According to rev-vdW-DF2, MeSO3H adsorbed on bare TiN(100) (molecularly adsorbed at 0.86 per nm²) (remark: at best metastable, as a reacted form is lower in r2SCAN+rVV10) has a length of the shortest adsorbate-to-surface O-Ti bond of 2.37 Å.